DFT results

Al4GeSiO10 (Amm2), S substituting for O (site 4 of 6), 1 in 30 | HSE06 | calculated widest gap near the Fermi level: 4.351 eV | calculated gap between filled and empty levels: 4.351 eV
monoclinic PtSeTe (P2₁/m, No. 11), neutral Se vacancy, 24-atom cell, from the pure elements | r²SCAN (remark: doubtful: it includes the strain energy of another functional's geometry) | formation energy: 1.5 eV
orthorhombic ordered In₀.₄Ga₀.₆P₀.₂As₀.₈ (Imm2, No. 44) | GGA-PBEsol | shear modulus (Hill average): 36.46 GPa | Young's modulus (Hill average): 92.24 GPa | Poisson's ratio (Hill average): 0.265 | Vickers hardness (empirical estimate): 5.505 GPa | longitudinal speed of sound in a polycrystal: 4.647 km/s | transverse speed of sound in a polycrystal: 2.627 km/s
Ba₂TiMnSe₆, (101̄0) surface slab, about 12 Å thick, with Te for the outermost Se | PBEsol+DMFT | largest lasting moment of a d shell in the paramagnet: 2.922 μB | largest instantaneous moment of a d shell: 3.199 μB
LaPd8In2 (P-1), (010) surface, 12.3 Å film | HSE06 | calculated band gap: 0.0 eV
orthorhombic TiCuAg₃Al (Amm2, No. 38) | LAK | calculated band gap: 0.0 eV
monoclinic PdPtPTe₃ (C2/m, No. 12) | HSE12 | calculated band gap: 0.0 eV
tetragonal LaTaGe (P4/nmm, No. 129), (100) slab, 6.1 Å film | r²SCAN | mean distance to the nearest neighbour: 2.844 Å | distance between the film's outermost nuclei: 4.526 Å | shortest distance between two atoms: 2.704 Å
triclinic Li₄H₁₆As₃PC₄O₁₂ (P1, No. 1) | SCAN+rVV10 (remark: doubtful: it includes the strain energy of another functional's geometry) | formation energy: -1.1 eV per atom
orthorhombic Sr₂AgGa (Amm2, No. 38) | MACE-MPA-0 (machine-learned potential) (remark: doubtful: it relaxed to a cell whose proportions differ from the given one's by over 8%) | formation energy: -0.3 eV per atom
Cu2GeSe3 (Cmc21), (110) surface, 11.7 Å film | HISS | ionization potential: 5.9 eV
D019 Mn₃Ga (P6₃/mmc, No. 194), W dopant on a Ga site, 1 in 6 | r²SCAN (remark: not the ground state; doubtful) | lattice constant a: 5.481 Å | lattice constant c: 4.447 Å | mean distance from the doped site to its 12 nearest neighbours: 2.717 Å | change in volume per atom: 0.337 %